Calculated properties

## rhombohedral Sc3YO6 (R-3)
HSE12s results
calculated lowest direct bandgap: 6.346 eV

## monoclinic HgCd5S3Te3 (Cm), -0.8% biaxial strain in the (001) plane
M06-SX results
calculated lowest direct bandgap: 1.131 eV

## triclinic SnInCuTeSe3 (P1)
GGA-PBEsol results
calculated lowest direct bandgap: 0.157 eV

## monoclinic C10H9NO2 (P2_1), at 1 GPa
HSE06+D3(BJ) results
calculated lowest direct bandgap: 4.033 eV